DFT results

rev-vdW-DF2 run on Hf2ZrMoSe8 (C2/m) finished: mean distance from the Mo site to its 6 nearest neighbours = 2.598 Å
WC run on monoclinic RhCo (C2/m, monoclinic) finished: density of states within about 0.2 eV of the Fermi level = 1.644 states/eV per atom, mean Fermi velocity = 2.740 10⁵ m/s, spin polarisation near the Fermi level = 2.12 %, largest spin moment on one atom = 1.454 μB
MACE-MPA-0 (machine-learned potential) run on tetragonal EuMg2Au2 (I4/mmm, tetragonal) finished: shear modulus (Hill average) = 17.01 GPa, Young's modulus (Hill average) = 45.92 GPa, elastic constant C11 = 60.51 GPa, elastic constant C12 = 47.79 GPa, elastic constant C13 = 41.39 GPa, elastic constant C33 = 78.03 GPa
HSE06 hybrid DFT run on triclinic InAl3SbAs3 (P1, triclinic) finished: calculated band gap = 1.53 eV